Calculated properties

BaSr$_{3}$Te$_{2}$Se$_{2}$ in P4/nmm, #129 by HSEsol -> E$_{form}$ -2.12 eV per atom
CuBS$_{2}$ in Pmc2$_{1}$, #26 by r2SCAN+rVV10 -> E$_{form}$ -0.42 eV per atom
ZnH(OH) in Pna2$_{1}$, #33 by DFT (r2SCAN) -> E$_{form}$ -0.78 eV per atom
half-Heusler LiInSn by DFT (r2SCAN) -> E$_{form}$ -0.27 eV per atom
La-Mg-Ni-Cu compound La$_{3}$Mg$_{3}$Ni$_{2}$Cu in P$\bar{6}$2m, #189 by DFT (r2SCAN) -> E$_{form}$ -0.21 eV per atom
Nb3GaAl8 in Immm by DFT (PBEsol) -> E$_{form}$ -0.42 eV per atom
Sn$_{2}$GeO$_{6}$ in Pbcn, #60 by DFT (r2SCAN) -> E$_{form}$ -1.80 eV per atom
hafnium gallium carbide Hf$_{5}$Ga$_{2}$C$_{3}$ in R$\bar{3}$m, #166 by DFT (r2SCAN) -> E$_{form}$ -0.91 eV per atom
Rh-Pt compound Rh$_{5}$Pt$_{2}$ in R$\bar{3}$m, #166 by DFT (r2SCAN) -> E$_{form}$ 0.00 eV per atom
magnesium aluminum tin phosphide MgAl$_{2}$SnP$_{4}$ in I$\bar{4}$, #82 by DFT (r2SCAN) -> E$_{form}$ -0.57 eV per atom
Gd2LuMg2Si3O11N in I-4 by DFT (r2SCAN) -> E$_{form}$ -3.19 eV per atom
CsSc11Te8Se8 in R-3m by r2SCAN+rVV10 -> E$_{form}$ -1.66 eV per atom
zinc molybdenum oxide ZnMoO$_{4}$ in P2/c, #13 by r2SCAN+U+rVV10 -> E$_{form}$ -1.90 eV per atom; vs lab value: ZnMoO4 (P-1): formation enthalpy = -1139.7 kJ/mol
barium bismuth oxide Ba$_{6}$Bi$_{4}$O in P4/mnc, #128 by r2SCAN+rVV10 -> E$_{form}$ -1.40 eV per atom
palladium iridium telluride Pd$_{3}$IrTe$_{4}$ in P$\bar{3}$m1, #164 by DFT (r2SCAN) -> E$_{form}$ -0.27 eV per atom
CsHfON in I212121 by DFT (r2SCAN) -> E$_{form}$ -2.03 eV per atom
manganese cobalt silicide MnCoSi$_{4}$ in P4/mmm, #123 by DFT (r2SCAN) -> E$_{form}$ -0.25 eV per atom
TaO(AsO$_{4}$) in P4$_{1}$2$_{1}$2, #92 by DFT (r2SCAN) -> E$_{form}$ -2.21 eV per atom
tantalum gold carbide Ta$_{3}$AuC$_{2}$ in P6$_{3}$/mmc, #194 by DFT (PBEsol) -> E$_{form}$ -0.54 eV per atom
SrCa3N2F2 in P-4m2 by hybrid DFT (HSE06) -> E$_{form}$ -1.99 eV per atom
copper vanadium iodide Cu$_{2}$VI$_{5}$ in Pm, #6 by DFT (r2SCAN) -> E$_{form}$ -0.46 eV per atom
Cu2NiSi in I-4m2 by DFT (r2SCAN) -> E$_{form}$ -0.18 eV per atom
In2(CN2)3 in P312 by DFT (r2SCAN) -> E$_{form}$ -0.02 eV per atom
Sn$_{3}$O$_{2}$F$_{2}$ in Pnma, #62 by r2SCAN+rVV10 -> E$_{form}$ -1.85 eV per atom
copper niobium oxide Cu$_{3}$Nb$_{7}$O$_{19}$ in P6$_{3}$/m, #176 by r2SCAN+U -> E$_{form}$ -2.59 eV per atom
sodium barium oxide Na$_{2}$Ba$_{2}$O$_{3}$ in R$\bar{3}$m, #166 by r2SCAN+rVV10 -> E$_{form}$ -2.19 eV per atom
nickel aluminum phosphide Ni$_{5}$AlP in P4/mmm, #123 by DFT (r2SCAN) -> E$_{form}$ -0.54 eV per atom
LaRhO3 in Pnma by hybrid DFT (HSE06) -> E$_{form}$ -2.31 eV per atom
ScV2C2 in R-3m by DFT (r2SCAN) -> E$_{form}$ -0.54 eV per atom
bismuth telluride Bi$_{5}$Te$_{6}$ in Cm, #8, without spin polarization by r2SCAN+rVV10 -> E$_{form}$ -0.17 eV per atom
Y-Co-Au-Pb compound Y$_{4}$CoAu$_{3}$Pb$_{4}$ in P$\bar{4}$3m, #215 by DFT (PBEsol) -> E$_{form}$ -0.60 eV per atom
CsCdHfPSe$_{2}$ in Cmcm, #63 by r2SCAN+rVV10 -> E$_{form}$ -1.08 eV per atom